DFT results

1. Ag$_2$BiCl$_6$Li (R3): r2SCAN-L electron effective mass 0.95 electron masses